La₃RhSn₂ (space group Pnma) | r2SCAN+rVV10 | shear modulus 20 GPa | Young's modulus 52 GPa
Y₃S₂ (space group R3̄m) | r2SCAN meta-GGA | shear modulus 46 GPa | Young's modulus 114 GPa
Pb₃As₂ (space group R3̄m) | r2SCAN+rVV10 | shear modulus 23 GPa | Young's modulus 58 GPa
Hf₈GeSi₇ (space group P1̄) | r2SCAN meta-GGA | shear modulus 99 GPa | Young's modulus 245 GPa
CoCN₂ (space group P6₃/mmc) | r2SCAN meta-GGA | shear modulus 39 GPa | Young's modulus 106 GPa
LiGdCu₄ (space group F4̄3m) | r2SCAN meta-GGA | shear modulus 31 GPa | Young's modulus 84 GPa
Bi₁₆Ge₁₆RuTe₄₇ (space group P1) | r2SCAN+rVV10 | shear modulus 12 GPa | Young's modulus 30 GPa
YAl (space group Cmcm) | DFT (PBEsol) | shear modulus 36 GPa | Young's modulus 90 GPa
Ta₄SiTe₄ (space group Pbam) | r2SCAN+rVV10 | shear modulus 20 GPa | Young's modulus 50 GPa
La₃Pd₂Al₉ (space group Imm2) | r2SCAN meta-GGA | shear modulus 48 GPa | Young's modulus 119 GPa
UCo₅ (space group R3̄m), NSP calculation | r2SCAN meta-GGA | shear modulus 34.7 GPa | Young's modulus 99.1 GPa
Sc₄SeS₃ (space group Cmmm) | DFT-LDA | shear modulus 59 GPa | Young's modulus 150 GPa
Ba₃Hf₂O₇ (space group I4/mmm) | r2SCAN meta-GGA | shear modulus 75 GPa | Young's modulus 189 GPa
Zr₅Al₃N (space group P6₃/mcm) | DFT (PBEsol) | shear modulus 75 GPa | Young's modulus 188 GPa
LaCuTeS (space group P21/c) | r2SCAN+rVV10 | shear modulus 37 GPa | Young's modulus 94 GPa
ζ-Cu₁₀Sn₃ (space group P6₃/m) | r2SCAN+rVV10 | shear modulus 52 GPa | Young's modulus 139 GPa
HoZrPt₆ (space group Fm3̄m) | r2SCAN meta-GGA | shear modulus 95 GPa | Young's modulus 250 GPa
Ru₃Si (space group P4/mmm) | DFT (PBEsol) | shear modulus 184 GPa | Young's modulus 460 GPa
Hf₅NbN₆ (space group C2/m) | DFT (PBEsol) | shear modulus 163 GPa | Young's modulus 411 GPa
Y₃Au₄Zn₂ (space group Amm2) | r2SCAN meta-GGA | shear modulus 30 GPa | Young's modulus 82 GPa
Mn2Fe5Al (space group P4/mmm) | r2SCAN meta-GGA | shear modulus 77 GPa | Young's modulus 198 GPa
Ca8TaNb7O24(O2)4 (space group P1) | r2SCAN meta-GGA | shear modulus 39 GPa | Young's modulus 103 GPa
Hf₇Te (space group Fm3̄m) | r2SCAN meta-GGA | shear modulus 50 GPa | Young's modulus 130 GPa
antiperovskite Nd₃PbN | r2SCAN meta-GGA | shear modulus 51 GPa | Young's modulus 126 GPa
FeSi₃ (space group P2₁/m) | r2SCAN meta-GGA | shear modulus 106 GPa | Young's modulus 260 GPa
Sc₂CdN (space group P6₃/mmc) | r2SCAN meta-GGA | shear modulus 45 GPa | Young's modulus 117 GPa
Sr₂Cu₂ZrSe₅ (space group C2/m) | r2SCAN+rVV10 | shear modulus 30 GPa | Young's modulus 76 GPa
Mg₇Sb₁₀O₁₈Br₈ (space group P1̄) | r2SCAN+U+rVV10 | shear modulus 15 GPa | Young's modulus 39 GPa
CuAl2-type FeSn₂ | r2SCAN meta-GGA | shear modulus 61 GPa | Young's modulus 147 GPa
Sr₃Mg₄Si₄ (space group Immm) | r2SCAN meta-GGA | shear modulus 43 GPa | Young's modulus 100 GPa
Pd₁₃Ga₂ (space group C2/m) | r2SCAN meta-GGA | shear modulus 36 GPa | Young's modulus 102 GPa
wurtzite-derived MgGeN₂ | r2SCAN+rVV10 | shear modulus 91 GPa | Young's modulus 231 GPa